Computed values

1. thermal ALD of PtSi on Si-terminated PtSi(011) (b < a < c setting) using Pt(CH2CHCH2)2 followed by Si2H6, doses: 10 Pa for 2 s then 100 Pa for 10 s, with 5 s purges: a mean-field microkinetic model on rev-vdW-DF2 (worse than guessing on published processes) (remark: this model missed its lab check; growth from the precursor alone may be false; the model has no sink for the precursor's carbon, so any that stays limits growth; saturation is unsure, as dense layers rebuild the surface; self-limited growth) net Pt GPC at 100 °C 1.6 atoms/nm², net Si GPC at 100 °C 1.6 atoms/nm²